First-principles data

Within r2SCAN+D4, the (100) surface of Mg2CuInS4 (I-42m) (5.6 Å film) is found to have an IP of 4.92 eV. Within DFT-PBEsol, hafnium at the bismuth position in Ca$_2$BiSbO$_6$ (R3) (1 in every 4 substituted) is found to have a substitutional energy of -5.00 eV. YMoO$_3$ (Pnma) was studied in HSE12s (remark: not the ground state), where its theoretical bandgap energy equals 2.22 eV. HfWS$_2$Te$_2$ (Cm) was studied in rev-vdW-DF2, where its theoretical bandgap energy equals 0.00 eV. Within hybrid DFT (HSE06), Pd2Si (P4/nmm) is found to have a N(E) within ~0.2 eV of E$_F$ of 0.102 states/eV per atom. a Mg$_2$Pd$_3$Sn$_3$(10$\bar{1}$1) slab (P6$_3$/mcm) (10.9 Å slab) was studied in SevenNet-0 (machine-learned potential), where its E$_{surf}$ equals 0.58 J/m2. Within DFT-PBEsol, neutral antisite niobium on the zirconium sublattice in ZrNbGe$_2$Sb$_2$ (P4mm) (24-site supercell, all Δμ = 0 relative to the elemental phases) is found to have a ΔE$_f$ of 0.88 eV. Within MACE-MPA-0 (machine-learned potential), Ba2SiSe2S2 (P21/m) is found to have a bulk modulus B$_0$ of 28 GPa. Within r2SCAN+rVV10, Ge substituting for Si in LaAu6Si2 (P4/mmm) (1 in 8) is found to have a N(E) within ~0.4 eV of E$_F$ of 0.332 states/eV per atom. Within DFT-PBEsol, the (001) surface of IrSiTe (P21/c) (8.7 Å film) is found to have an E$_{surf}$ of 1.23 J/m2. a Ca$_3$Mg$_2$Ag(110) slab (P4/mmm) (10.5 Å slab) was studied in DFT (LDA), where its N(E) within ~0.2 eV of E$_F$ equals 0.833 states/eV per atom. Within DFT-PBEsol, a neutral N vacancy in Sr5IrSnN2 (P4/mmm) (36-atom cell, from the pure elements) (remark: not the ground state) is found to have a ΔE$_f$ of 2.23 eV. The (11-20) surface of CoPt2O6 (P-31m) (10.2 Å film) was studied in HISS, where its maximum site-projected spin moment equals 3.196 μ_B. Within DFT-PBEsol, the (100) surface of V4Ru4Ir5 (I4/m) (14.5 Å film) is found to have a N(E) within ~0.2 eV of E$_F$ of 0.984 states/eV per atom. Within DFT (r2SCAN), a neutral missing tungsten atom in WZn$_6$ (Fm$\bar{3}$m) (28-atom supercell, Zn-rich conditions) is found to have a ΔE$_f$ of 2.49 eV. Within PET-OMat-S (machine-learned potential), iron at the chromium position in Zr$_2$CrZn (P4/mmm) (1 in every 8 substituted) is found to have a substitutional energy of -0.68 eV.